First-principles data

| compound | case | functional | remark | result |
|---|---|---|---|---|
| bare monoclinic HfO2(-111) | one impact of a neutral 50 eV Ar atom, incident at 75° from the normal, on a line that passes 1.67 Å from Hf 0.9 Å below the top and 1.94 Å from O 0.4 Å below the top, slab at 0 K, depths below the host's highest atom, negative above it | r2SCAN molecular dynamics | one trajectory, not a mean | projectile dNN (t = 0.8 fs) 3.78 Å; projectile dNN (t = 5 fs) 3.71 Å; projectile dNN (t = 9.2 fs) 3.43 Å; projectile dNN (t = 13.4 fs) 3.10 Å; projectile dNN (t = 17.6 fs) 2.88 Å; projectile dNN (t = 21.7 fs) 2.81 Å |
| β-Si₃N₄(0001), 6.0 nm⁻² NH₂ + 6.0 nm⁻² NH, + 2.7 nm⁻² HCl | one impact of a neutral 25 eV Ar atom, perpendicular incidence, aimed 0.1 Å off the highest Si atom, path 1.66 Å from H (4.3 Å above the top) and 1.73 Å from N (3.3 Å above the top), substrate at 0 K, depths from the host's highest atom, positive downward, negative above | r2SCAN molecular dynamics | one trajectory, not a mean | projectile dNN (t = 335.2 fs) 2.92 Å |
| (100) face of Si₀.₅Ge₀.₅ with a dimer reconstruction of 2×1 periodicity and one chemisorbed chlorine per dimer atom | one impact of a neutral 5 eV H atom, 0° incidence, line of flight 0.53 Å from Cl located 2.0 Å above the top and 1.22 Å from Ge located at the top, surface temperature 0 K, depths relative to the host's highest atom, below positive | r2SCAN molecular dynamics | one trajectory, not a mean | projectile dNN (t = 11.4 fs) 1.86 Å; projectile dNN (t = 13.5 fs) 2.18 Å; projectile dNN (t = 17.7 fs) 1.77 Å; projectile dNN (t = 19.8 fs) 1.91 Å; projectile dNN (t = 21.9 fs) 2.25 Å; projectile dNN (t = 26.1 fs) 3.21 Å |
| F/Si(100)-(2×1) (two F per dimer, one on each atom) | one impact of a neutral 75 eV Ar atom, incident at 0° to the surface normal, trajectory 1.31 Å and 0.63 Å from two Si atoms at 2.5 Å and 3.9 Å below the top respectively, 0 K slab, depth zero at the host's highest atom and increasing inward | r2SCAN molecular dynamics | one trajectory, not a mean | projectile dNN (t = 21.3 fs) 2.65 Å; projectile dNN (t = 24.8 fs) 2.28 Å; projectile dNN (t = 39.1 fs) 1.30 Å; projectile dNN (t = 44.2 fs) 1.79 Å; projectile dNN (t = 208.9 fs) 2.99 Å; projectile dNN (t = 349.6 fs) 2.86 Å |
| α-cristobalite SiO₂(101) with 4.9 single silanols per nm², after adding 2.5 HCl per nm² | one impact of a neutral 25 eV Ar atom, incident along the normal, on a line that passes 1.64 Å from O 0.3 Å below the top and 1.97 Å from H at the top, slab at 0 K, depths below the host's highest atom, negative above it | r2SCAN molecular dynamics | one trajectory, not a mean | projectile dNN (t = 37 fs) 2.04 Å; projectile dNN (t = 43.5 fs) 2.15 Å; projectile dNN (t = 54.8 fs) 1.71 Å; projectile dNN (t = 90.8 fs) 2.62 Å; projectile dNN (t = 165.8 fs) 2.71 Å; projectile dNN (t = 285.8 fs) 2.78 Å |
| one-layer-thick 2D WSe₂ | one impact of a neutral 5 eV H atom, impinging along the normal 0.1 Å from the topmost W atom, passing 1.84 Å and 1.87 Å from top-layer Se atoms, 0 K substrate, depth positive below the host's top atom, negative above | r2SCAN molecular dynamics | one trajectory, not a mean | projectile dNN (t = 0.3 fs) 3.15 Å; projectile dNN (t = 2.3 fs) 2.67 Å; projectile dNN (t = 4.3 fs) 2.25 Å; projectile dNN (t = 6.4 fs) 1.96 Å; projectile dNN (t = 8.6 fs) 1.71 Å; projectile dNN (t = 11.4 fs) 1.15 Å |
| clean TiN(100) surface | one impact of a neutral 50 eV Ar atom, incidence 0° from the normal, target 0.1 Å from the outermost atom, N, straight path 0.10 Å from N at the top and 0.10 Å from Ti located 2.2 Å below the top, T_slab = 0 K, depth counted down from the host's highest atom, negative above | r2SCAN molecular dynamics | one trajectory, not a mean | projectile dNN (t = 0.8 fs) 3.57 Å; projectile dNN (t = 5 fs) 2.92 Å; projectile dNN (t = 9.2 fs) 2.28 Å; projectile dNN (t = 13.5 fs) 1.70 Å; projectile dNN (t = 18.4 fs) 1.31 Å; projectile dNN (t = 20.7 fs) 1.28 Å |
| bare (110) face of Mo | one impact of a neutral 50 eV Ar atom, polar angle of incidence 55°, impact parameters of 1.26 Å and 1.00 Å with respect to two first-layer Mo atoms, surface temperature 0 K, depth counted downward from the top host atom | r2SCAN molecular dynamics | one trajectory, not a mean | projectile dNN (t = 0.8 fs) 4.22 Å; projectile dNN (t = 5 fs) 3.74 Å; projectile dNN (t = 9.2 fs) 3.31 Å; projectile dNN (t = 13.4 fs) 2.96 Å; projectile dNN (t = 17.6 fs) 2.73 Å; projectile dNN (t = 21.8 fs) 2.64 Å |